Compound	Space group	Case	Functional	Remark	Result	experimental value
(2×1)-reconstructed Ge(100) surface with each dimer atom capped by a single F	-	etch step (*Ge)GeF3 + H2O(g) → *GeH + GeF3(OH)(g) (H2O breaking the last Ge-Ge back bond; once the site has reacted with 2 F2), lateral cell size: 1.28 nm²	HSE06-D3(BJ)//r2SCAN+rVV10	its k-points omit Γ, so the gap may be too wide; other bonds change too; the saddle covers only a later part of the step	calculated thin-slab bandgap (transition state, surface states included) 1.81 eV	-
vapor-phase ligand metathesis of MoCl$_{4}$ with GeH$_{4}$ giving MoHCl$_{3}$ and GeH$_{3}$Cl	-	-	ωB97X-D3(BJ)	-	Mo–Cl interatomic distance for the bond that reacts in the first reactant 2.22 angstrom; MBO of the reacting Mo–Cl bond in reactant 1 1.12; first reactant's Hirshfeld charge on molybdenum 0.61 e; length of the reacting Ge–H bond in the second reactant 1.53 angstrom; Mayer bond order of the reacting Ge-H bond in the second reactant 0.96; Hirshfeld atomic charge q(Ge) in the second reactant 0.24 e	-
bare β-Si3N4(10-10)	-	C atom (in CH3Ga; bonded to 3 H and Ga) of reacted GaMe3 (split into CH3Ga (on N) and 2 × CH3 (on Si)), coverage 0.76 per nm²	HSE06 ΔSCF on r2SCAN+rVV10 geometries	not checked against measurements; other products may be lower	shift in carbon 1s binding energy from that of carbon bonded to 3 H and Ga in trimethylgallium vapour 1.03 eV	-
trigonal Pt$_{2}$Al$_{3}$	No. 164	unsupported nanowire of diameter 1.25 nm with its axis along [0001], made, modeled as a periodic Al$_{24}$Pt$_{16}$ cell of 40 atoms	PBEsol on rescaled r2SCAN geometries	-	density of states at the Fermi level 0.401 states/(eV atom)	-
amorphous 2:3:1 indium-gallium-zinc oxide	-	Ga atom (bonded to 5 O; 2.76 Å from the defect) at an O vacancy (charge 0; the missing O was bonded to 2 In and 2 Ga; nearest metals Ga at 1.6 Å, In at 1.8 Å, In at 2.5 Å, Ga at 2.8 Å and Zn at 2.9 Å)	r²SCAN	not checked against measurements; a learned potential made the glass; with the core hole its sign may differ	initial-state gallium 1s core-electron binding energy minus its mean value in the film without defects 0.56 eV; Ga 1s binding energy shift in the initial-state approximation, relative to the same atom without the defect 0.44 eV	-
transition state of the gas-phase oxidative addition Ir(EtCp)(CO) + CH4 → IrH(EtCp)(CH3)(CO)	-	triplet pathway	ωB97X-D3(BJ)	-	unsigned imaginary frequency ν$_{i}$ 914 cm⁻¹; Hirshfeld group charge Q of the atoms originating from the first reactant 0.00 e; net spin population on the first reactant fragment 1.79	-
(2×2)-O/Ru(0001), 0.25 ML in hcp hollow sites	-	gain peak (mostly the antisymmetric C-H stretch of CH3 bonded to Al) in the infrared difference spectrum (after less before, reacting groups only, field normal to the surface, 20 cm-1 line width) of the step AlMe3 → AlMe2* + Me*, slab model with a cell area of 1.0 nm²	r2SCAN+rVV10	such values missed their lab check in r2SCAN+rVV10; the product may have lower forms	band position (harmonic approximation) 3082 cm⁻¹	-
interstitial C near the interface of amorphous Al2O3 on amorphous InGaZn4O7	-	2.0 Å into the amorphous Al2O3 from interface 2, bonded to 1 Al + 2 O at charge +2, bonded to 2 Al + 1 O at charge 0	HSE06	one site in one model; shallow levels aren't counted; includes a wider rearrangement of the stack	Fermi-level-independent charge state in the band gap of amorphous InGaZn$_{4}$O$_{7}$ 2 e	-
the reaction CH3O* → CH3* + O* on Co/Si-terminated CoSi2(110)	-	-	rev-vdW-DF2	-	TS C···O distance (bond cleavage) 2.34 angstrom; abs(ν$_{imag}$) at the TS, rigid slab 172 cm⁻¹; Bader charge on the adsorbate in the transition state (net) -1.38 e; change in forward activation energy on including zero-point energy -0.16 eV	-
extra O atom at an interstitial site near the amorphous Hf$_{0.5}$Zr$_{0.5}$O$_{2}$/amorphous SiO$_{2}$ interface	-	distance to interface 2 = 5.8 Å, in a-Hf$_{0.5}$Zr$_{0.5}$O$_{2}$, CN(O) = 2 at q = +2, CN(Hf) = 1 and CN(Zr) = 2 at q = -2	TASK	one site in one model; the glass itself may hold the carrier; its depth differs with its charge; the same calculation in HSE06 missed its lab check	trap energy E$_{T}$ − E$_{V}$ for the +2/0 transition, with respect to the a-Hf$_{0.5}$Zr$_{0.5}$O$_{2}$ valence band 0.56 eV	-
In-Zn-O in the amorphous phase (In:Zn at. ratio 1:2)	-	Zn atom (bonded to 4 O; 3.30 Å from the defect) at interstitial H (charge +1; as a hydroxyl; nearest metals Zn at 2.4 Å, Zn at 2.5 Å, Zn at 2.6 Å, In at 2.7 Å and Zn at 3.0 Å)	LAK on r2SCAN geometries	such values missed their lab check; a learned potential made the glass; the sign means little, as η is near 1	⁶⁷Zn NMR quadrupolar coupling parameter C_Q -17.4 MHz	-
dangling bond on a Si atom bonded to three N, with Br added, near the interface of SiO$_{2}$ on Si$_{3}$N$_{4}$	-	z = 6.8 Å into amorphous Si$_{3}$N$_{4}$, with z = 0 at interface 1	HSE06	one site in one model; a metastable level; the glass itself may hold the carrier; a lower structure may be missing; this method missed its lab check	trap energy E$_{T}$ − E$_{V}$ for the +1/0 transition, with respect to the a-Si$_{3}$N$_{4}$ valence band 0.41 eV	-
a perfect crystal of CsCl-type RuAl	-	pulled normal to (111) at 0 K with the lateral lattice held and no shear, in its smallest cell, which allows no slip, tension positive	r²SCAN	-	normal stress under 0% tensile strain -0.2 GPa; normal stress under 3% tensile strain 10.4 GPa; normal stress under 6% tensile strain 18.2 GPa; normal stress under 9% tensile strain 24.0 GPa; normal stress under 12% tensile strain 28.1 GPa; normal stress under 15% tensile strain 30.7 GPa	-
the reaction Cu(hfac)(cod)(g) + 21/4 N2O(g) → Cu(s) + cod(g) + 5/4 CF4(g) + 7/2 CO2(g) + 1/4 CO(g) + 21/4 N2(g) + HF(g)	-	cod: 1,5-cyclooctadiene, hfac: hexafluoroacetylacetonate	ωB97M-V with measured sublimation enthalpies	this method missed its lab check	change in enthalpy on reaction, ΔH, at 298 K -17.29 eV	-
P on In's site near the interface of pseudomorphic In0.5Ga0.5As on InP(001)	-	1.0 Å into the InP from interface 1, at a site bonded to 2 As + 2 P	HSE06	one site in one model; one charge is only metastable; this method missed its lab check	(0/-1) charge transition level above the VBM of InP 1.66 eV; E$_{CBM}$(InP) − ε(0/-1) -0.34 eV	-
TiN(001)/a-SiO$_{2}$/TiN(001) MIM structure with 1.7 added oxygen atoms per nm²	-	O atom (bonded to 1 Si at 1.62 Å, 1 Al at 1.82 Å and 1 Ti at 2.23 Å; bonded to the added Al; 2.2 Å into the amorphous SiO2 from the electrode's outer plane) at Al on N's site (2.0 Å into the amorphous SiO2 from the electrode's outer plane) in a stack	r2SCAN ΔSCF	atoms' shifts narrowly missed their lab check; one small model of the interface; atoms move off their sites; the oxide's binding energies are probably too high	O 1s core-electron binding energy (CEBE) from the Fermi level, with one-line calibration to experiment 532.00 eV	-
IrO2	P42/mnm	Cr migration by the interstitial mechanism	r²SCAN	-	Bader charge on Cr in the most stable configuration 1.61 e; local magnetic moment on Cr in the most stable configuration 2.09 μ_B; ground-state relaxation volume 12.4 Å3; minimum Cr-O distance in the ground state 1.88 angstrom	-
alpha-quartz SiO$_{2}$	-	Sn replacing Si complexed with S replacing O, charge -1, spin 1/2, about C1 symmetry, nucleus: O with 2 Si at 1.61 Å, 3.33 Å from the atom with the most spin	PBEsol on HSE06 geometries	-	Fermi contact hyperfine coupling a$_{iso}$ of ¹⁷O -19.2 MHz; A$_{dip}$(¹⁷O) (A∥ = A$_{iso}$ + 2A_dip) -1.55 MHz; nuclear quadrupole coupling constant of ¹⁷O -5.16 MHz; spin density integrated over the atom's Voronoi cell 0.033 electrons	-
Mo on Si's site near the interface of amorphous SiO2 on monolayer MoS2	-	3.1 Å into the amorphous SiO2 from interface 2, at a site bonded to 4 O	r2SCAN+rVV10	one site in one model; includes a wider rearrangement of the stack; the defect moves or rebonds away from this site; not converged with the cell's size; the same calculation in HSE06 missed its lab check	disproportionation energy U_eff for 2 D^q → D^(q+1) + D^(q−1), q = 0 2.06 eV	-
monoclinic HfO2	P21/c	Se on O's site, charge -1, spin 1/2, on the O site with 3 Hf at a mean 2.08 Å, about C1 symmetry, nucleus: Hf with 7 O at 2.04 to 2.26 Å, 6.71 Å from the atom with the most spin	PBEsol on HSE06 geometries	hardly checked against measurements for such a metal; the orbital term is left out, and may be large; the isotropic part lacks core polarization	A$_{iso}$(¹⁷⁷Hf) 10.2 MHz; ¹⁷⁷Hf dipolar HFC A$_{dip}$ (A∥ = A$_{iso}$ + 2A_dip) 0.15 MHz	-
sublimation Zn2(C7H21N2SSi2)2(Me)2(s) → Zn2(C7H21N2SSi2)2(Me)2(g) (C7H21N2SSi2 has SMILES C[S+]([N-][Si](C)(C)C)[N-][Si](C)(C)C)	-	P21/c molecular crystal with 4 formula units in the primitive unit cell	PBE0-D4//rev-vdW-DF2	the same calculation in rev-vdW-DF2 missed its lab check on differences between like compounds	sublimation energy at 0 K without ZPE 123.1 kJ/mol; ΔH$_{subl}$ at 298 K (est., static energy less 2RT) 118.2 kJ/mol; dispersion component (D4) of the static energy of sublimation 143.8 kJ/mol	-
hexagonal NbN	No. 187	O bound to the Nb vacancy	r2SCAN+rVV10 on rescaled r2SCAN geometries	not checked against measurements	log10 of the vacancy-to-host-atom ratio at which half of the oxygen is trapped at 100 °C -12.9; log10 of the vacancy-to-host-atom ratio at which half of the oxygen is trapped at 400 °C -7.6; log10 of the vacancy-to-host-atom ratio at which half of the oxygen is trapped at 800 °C -5.1	-
bare β-Ga2O3(010)	-	surface Ga atom (bonded to 3 O, and to O of the adsorbate; level with the adsorbate-free surface's top heavy atom; one of 2 alike) beside reacted H2O2 (split into O2 (on Ga) and 2 × H (on O)), coverage 0.73 per nm²	HSE06 ΔSCF on r2SCAN+rVV10 geometries	its lab check passed, but had no case like this; the surface is metastable, as it has a lower form; its calibration, in a metal, may not carry over; other products may be lower	BE(Ga 2p3/2) relative to E$_{vac}$ of the surface prior to adsorption (single-line experimental calibration) 1123.53 eV	-
amorphous Ga-Zn oxide (Ga:Zn = 1:2)	-	Ga atom (bonded to 4 O; 3.82 Å from the defect) at an O vacancy (charge 0; the missing O was bonded to 1 Ga and 3 Zn; nearest metals Zn at 1.4 Å, Ga at 1.7 Å, Zn at 2.5 Å, Zn at 2.7 Å and Zn at 2.8 Å)	LAK on r2SCAN geometries	such values missed their lab check; a learned potential made the glass	NQCC C_Q for Ga-71 20.0 MHz	-
wurtzite GaN	No. 186	F at an interstitial site complexed with Mn replacing Ga, charge +2, spin 1/2, about Cs symmetry, nucleus: Ga with 4 N at 1.93 to 2.04 Å, 3.24 Å from the atom with the most spin, mean of 2 alike	PBEsol on HSE06 geometries	may be spin-contaminated	C$_{Q}$(⁶⁹Ga) 26.0 MHz; spin density integrated over the atom's Voronoi cell 0.006 electrons	-
gas-phase reaction Bi(SiH3)3 → Bi(SiH3)2 + SiH3	-	-	a collision-limit estimate on CCSD(T)//PBE0-D3(BJ)	not checked against measurements	log10 of an upper bound on the high-pressure rate constant in s⁻¹ at 300 °C -1.6; log10 of an upper bound on the high-pressure rate constant in s⁻¹ at 400 °C 1.4	-
amorphous 10:1:1 indium-gallium-zinc oxide	-	Zn atom (neighbours O at 1.93, 1.93, 1.96 and 2.08 Å; nearest metal In at 2.95 Å; 2.21 Å from the defect) at an O vacancy (charge +2; the missing O was bonded to 3 In and 1 Zn; nearest metals In at 2.0 Å, Zn at 2.2 Å, In at 2.2 Å, In at 2.9 Å and Zn at 3.1 Å)	HSE06 on r2SCAN geometries	such values missed their lab check; a learned potential made the glass; includes a lasting rearrangement of the glass	⁶⁷Zn NMR quadrupolar coupling parameter C_Q 22.2 MHz; asymmetry η$_{Q}$ of the quadrupole coupling tensor 0.67	-
metal-insulator-metal stack (amorphous Al$_{2}$O$_{3}$, TaN(001) electrodes)	-	O atom (bonded to 1 Al at 1.71 Å and 1 Ta at 1.90 Å with an angle of 139°; 2.0 Å into the amorphous Al2O3 from the electrode's outer plane) in a stack	LAK ΔSCF on r2SCAN geometries	atoms' shifts narrowly missed their lab check; one small model of the interface; the stack has a lower, rebuilt form; the oxide's binding energies are probably too high	O 1s core-electron binding energy (CEBE) from the Fermi level, with one-line calibration to experiment 530.95 eV	-
hexagonal Ti (11-29)	No. 194	unreconstructed (0001) vicinal	r2SCAN+rVV10 on rescaled PBEsol geometries	not checked against measurements; run without spin, though a magnetic state lies lower	surface energy per unit area 2.49 J m-2	Ti (Im-3m): mean surface energy = 1.7 J/m² (high temperature, near melting point)
bixbyite In$_{2}$O$_{3}$	No. 206	N replacing O complexed with Ga replacing In, charge +2, spin 1/2, on the In site with 6 O at a mean 2.19 Å, about C1 symmetry, nucleus: Ga with 4 O at 1.91 to 2.05 Å and 1 N at 1.92 Å, part of the defect, 1.92 Å from the atom with the most spin	r2SCAN on HSE06 geometries	-	C$_{Q}$(⁶⁹Ga) 16.6 MHz; spin density integrated over the atom's Voronoi cell -0.002 electrons	-
reaction Ir(MeCp)(chd)* + O* → Ir(cyclo[C(CH2)CHCHCHCH])(chd)* + OH* on Ir(211) precovered with 7.7 O per nm²	-	1.82 nm² cell, chd: 1,3-cyclohexadiene	optB88-vdW//rev-vdW-DF2	the same calculation in rev-vdW-DF2 missed its lab check on clean surfaces' barriers; the barrier may be too low, as DFT didn't follow the whole path; it binds differently on the clean surface; the clean surface's cell may differ in width	TS energy shift, covered minus clean surface, gas-referenced 2.20 eV	-
amorphous In-Ga-Zn oxide (In:Ga:Zn = 1:4:1)	-	Zn atom (bonded to 4 O; 2.59 Å from the defect) at interstitial H (charge -1; as H on metal; nearest metals Ga at 1.7 Å, Zn at 1.9 Å, Zn at 2.6 Å, Ga at 3.1 Å and Ga at 3.3 Å)	LAK on r2SCAN geometries	such values missed their lab check; a learned potential made the glass; usually not the lowest form at this charge	⁶⁷Zn NMR quadrupolar coupling parameter C_Q 20.4 MHz	-